compound & case & method & remark & E$_B$(W 4f7/2) (E$_F$ = 0, calibrated to one experimental line) [eV] & W 4f7/2 chemical shift referenced to the substrate's own W 4f7/2 line [eV] & initial-state term of ΔE$_B$(W 4f7/2) relative to the substrate line [eV] & final-state (screening) contribution to the W 4f7/2 binding energy shift from the substrate line [eV] \\
\hline
bare W(110) & surface W atom (bonded to 10 W, and to Cl of the adsorbate; level with the adsorbate-free surface's top heavy atom; one of 3 alike) beside the adsorbed product of the step AlCl3 → AlCl2* + Cl*, coverage 0.88 per nm² & r2SCAN ΔSCF on r2SCAN+rVV10 geometries & its lab check passed, but had no case like this; the product may have lower forms & 31.23 & -0.16 & 0.03 & -0.19 \\